DFT results

Crystal & Symmetry & Case & Method & Remark & Result \\
\hline
iron diantimonide & - & (010)-oriented slab, about 10 Å thick, with Sn for the outermost Sb & DFT-PBE & - & density of states N(E) averaged over approximately E$_F$ ± 0.2 eV 0.918 states/eV per atom; spin polarization P close to the Fermi level -32.00 %; largest single-site spin moment (m$_{max}$) 1.929 μB \\
CoPd2Ni & Pmm2 & (110) surface, 4.3 Å film & WC & - & density of states N(E) averaged over approximately E$_F$ ± 0.2 eV 1.235 states/eV per atom; spin polarization P close to the Fermi level -69.35 %; largest single-site spin moment (m$_{max}$) 2.033 μB \\
CaCo$_2$As$_2$(101) & I4/mmm & 3.7 Å film & DFT-r2SCAN & - & density of states N(E) averaged over approximately E$_F$ ± 0.2 eV 0.576 states/eV per atom; spin polarization P close to the Fermi level 2.49 %; largest single-site spin moment (m$_{max}$) 1.043 μB \\
YAgPb(10$\bar{1}$0) & P$\bar{6}$2m & 13.1 Å film & DFT (LDA) & doubtful & density of states N(E) averaged over approximately E$_F$ ± 0.2 eV 0.307 states/eV per atom \\